DFT results

Calculations on an O atom (bonded to 2 In and 2 Zn; 3.65 Å from the defect) at interstitial H (charge +1; as a hydroxyl; nearest metals Ga at 2.5 Å, In at 2.7 Å, Zn at 3.0 Å, In at 3.2 Å and Ga at 3.6 Å) in InGaZnO4 quenched into the amorphous state at 270 K ps⁻¹ with r2SCAN meta-GGA (remark: not checked against measurements; a learned potential made the glass; without the cell's charged background, about 0.2 eV higher per unit of positive charge; with the core hole its sign may differ) yield an initial-state O 1s core-level shift (CLS) from the mean O binding energy in the defect-free film of 0.12 eV and an initial-state ΔBE(O 1s) vs. the same atom without the defect of -0.17 eV.